Computed values

compound, symmetry, system, method, result
(11-20)-oriented GaAlN₂ surface, No. 156, 4.7 Å film, HSE06@PBE, electron affinity 3.47 eV
HfSiC₂, No. 160, -, r2SCAN, lattice constant a 3.299 Å; lattice constant c 16.68 Å; density 7.309 g/cm³; mean distance to the nearest neighbour 1.965 Å; shortest distance between two atoms 1.886 Å
AlGa₃N₄, No. 156, "neutral missing N atom (site 3 of 4), 32-atom cell, from the pure elements", PET-OMat-S (machine-learned potential), formation energy 2.83 eV
fluorite-type Al₂Cu, -, "Sn at the Al position, 1 in 16", PBEsol+SOC, density of states within about 0.4 eV of the Fermi level 0.277 states/eV per atom